[r²SCAN] monoclinic BaAg2SnF8 in P2/m, No. 10: electron density of states mass = 0.55 m_e, effective density of conduction states at 300 K = 1e+19 per cm³, distance to the next conduction band = 2.71 eV, hole mass = 7.2 m_e, hole density of states mass = 11 m_e, effective density of valence states at 300 K = 9.1e+20 per cm³
[r2SCAN+U] rhombohedral NaIn2UI6 in R3, No. 146: electron density of states mass = 2.9 m_e, effective density of conduction states at 300 K = 1.2e+20 per cm³, distance to the next conduction band of its spin = 0.06 eV, distance to the conduction bottom of the other spin = 0.37 eV, hole mass = 16 m_e, hole density of states mass = 4.6 m_e
[r²SCAN] Bi9Si6O26 in P1: electron density of states mass = 3.4 m_e, effective density of conduction states at 300 K = 1.6e+20 per cm³, distance to the next conduction band of its spin = 2.87 eV, distance to the conduction bottom of the other spin = 2.94 eV, hole mass = 4.7 m_e, hole density of states mass = 5.8 m_e
[r²SCAN] tetragonal BaPuO2N in P4/mmm, No. 123: electron density of states mass = 9.3 m_e, effective density of conduction states at 300 K = 7.2e+20 per cm³, distance to the next conduction band of its spin = 0.19 eV, distance to the conduction bottom of the other spin = 0.12 eV, hole mass = 2.4 m_e, hole density of states mass = 1.9 m_e
[r²SCAN] trigonal Ba2H3Br in P-3m1, No. 164: electron density of states mass = 1.3 m_e, effective density of conduction states at 300 K = 3.7e+19 per cm³, distance to the next conduction band = 0.82 eV, hole mass = 0.49 m_e, hole density of states mass = 1.0 m_e, effective density of valence states at 300 K = 2.5e+19 per cm³
[r2SCAN+rVV10] triclinic C28H22Cl2N2 in P-1, No. 2: electron density of states mass = 3.7 m_e, effective density of conduction states at 300 K = 1.8e+20 per cm³, distance to the next conduction band = 0.48 eV, hole mass = 6.3 m_e, hole density of states mass = 4.5 m_e, effective density of valence states at 300 K = 2.4e+20 per cm³
[r²SCAN] Zn2InRuO6 in C2/c: electron density of states mass = 7.0 m_e, effective density of conduction states at 300 K = 4.6e+20 per cm³, distance to the next conduction band of its spin = 0.00 eV, hole mass = 4.3 m_e, hole density of states mass = 6.2 m_e, effective density of valence states at 300 K = 3.9e+20 per cm³
[r²SCAN] Li2CeP2 in P-3m1: electron density of states mass = 21 m_e, effective density of conduction states at 300 K = 2.4e+21 per cm³, distance to the next conduction band = 0.05 eV, hole mass = 1.6 m_e, hole density of states mass = 6.7 m_e, effective density of valence states at 300 K = 4.4e+20 per cm³
[r²SCAN] trigonal K2Bi2Al2O7 in P-3m1, No. 164: electron density of states mass = 1.1 m_e, effective density of conduction states at 300 K = 2.9e+19 per cm³, distance to the next conduction band = 1.23 eV, hole mass = 2.2 m_e, hole density of states mass = 4.0 m_e, effective density of valence states at 300 K = 2e+20 per cm³
[r²SCAN] monoclinic Tl2CuAsO4 in P21/c, No. 14: electron density of states mass = 1.9 m_e, effective density of conduction states at 300 K = 6.4e+19 per cm³, distance to the next conduction band = 0.00 eV, hole mass = 7.4 m_e, hole density of states mass = 9.2 m_e, effective density of valence states at 300 K = 7e+20 per cm³
[r²SCAN] cubic TiCoOsAl in F-43m, No. 216: electron density of states mass = 3.6 m_e, effective density of conduction states at 300 K = 1.7e+20 per cm³, distance to the next conduction band = 0.00 eV, hole mass = 0.28 m_e, hole density of states mass = 0.84 m_e, effective density of valence states at 300 K = 1.9e+19 per cm³
[r²SCAN] monoclinic Sr2CdIrO6 in C2/m, No. 12: electron density of states mass = 3.5 m_e, effective density of conduction states at 300 K = 1.7e+20 per cm³, distance to the next conduction band of its spin = 0.06 eV, hole mass = 2.2 m_e, hole density of states mass = 2.0 m_e, effective density of valence states at 300 K = 7.3e+19 per cm³